Computed values

Compound & Symmetry & measured & Theory & Bulk modulus B0 [GPa] \\
\hline
orthorhombic manganese arsenide MnAs2 & I212121, no. 24 & - & r²SCAN & 40 \\
tetragonal copper beryllium tin telluride Cu2Be7SnTe10 & P-421m, no. 113 & - & r²SCAN & 57 \\
rhombohedral ZnSiO3 & R3c, no. 161 & ZnSiO3 (ilmenite): bulk modulus 216 GPa (K' assumed 4, static compression XRD) & r²SCAN & 263 \\
monoclinic RuPS & P21/c, no. 14 & - & r2SCAN+rVV10 & 179 \\
V2Mo3 & R-3m & - & r²SCAN & 243 \\
β-MoSi2 & - & MoSi2 (tetragonal, I4/mmm): bulk modulus 193.5 GPa (sample density 6.041 g/cm3, about 97% dense) & r²SCAN & 222 \\
Pd7Zn8 & Immm & - & r²SCAN & 156 \\
tetragonal Li2HgSiSe4 & P-42m, no. 111 & - & r2SCAN+rVV10 & 40 \\